With DFT (r2SCAN), we obtain for Cr1 Ru1 Si1 Ti1 [F-43m] a bulk elastic modulus of 213 GPa.
Calculations on Co1 Pd5 Si3 [Amm2] (double counting: fixed, bands: r2scan, kelvin: 600) with r2SCAN+DMFT at 600 K with a fixed double counting, paramagnetic yield a paramagnetic DMFT band gap of 0.0 eV, a DMFT long-time local moment along one axis in the paramagnetic state, maximum over sites of 0.64 Bohr magnetons and a maximum DMFT instantaneous local moment √⟨m_z²⟩ of 1.47 Bohr magnetons.
Calculations on Ba2 Cr1 S4 [Pnma] with DFT (r2SCAN) yield an atomic volume of 26.7 Å³ per atom.
With diffusion Monte Carlo on cohesion (with LDA's fixed nodes, against r2SCAN+rVV10), we obtain for AlSb [F-43m] a cohesive energy correction ΔE_coh from diffusion quantum Monte Carlo of -0.13 eV atom⁻¹.
With DFT (r2SCAN), we obtain for MnCoGa6 [Cmmm] a bulk elastic modulus of 96 GPa.
Calculations on Mg2 O5 Y2 [R32] with DFT (r2SCAN) yield a density of 4.42 g/cc, an energy relative to competing phases of 123 meV per atom and an atomisation energy per atom of 6.22 eV atom⁻¹.
With DFT (r2SCAN), we obtain for Ge1 Lu1 V1 [I4/mmm] a modulus of rigidity (G) of 66 GPa and a Young modulus of 160 GPa.
With DFT (r2SCAN), we obtain for V3CN2 [P63/mmc] a bulk elastic modulus of 331 GPa.
With DFT (r2SCAN), we obtain for Mo2 Nb2 O11 [Cm] a modulus of rigidity (G) of 56 GPa and a Young modulus of 148 GPa.
Calculations on the (100) facet of FeS2 (iron disulfide) [I-42d] with r2SCAN+rVV10 yield a WF of 5.64 eV.
With r2SCAN+rVV10, we obtain for Cr1 P4 Sn3 [P2/c] an atomic volume of 21.8 Å³ per atom.
Calculations on Ca2As2O7 [Imma] with DFT (r2SCAN) yield a heat of formation of -2.16 eV atom⁻¹.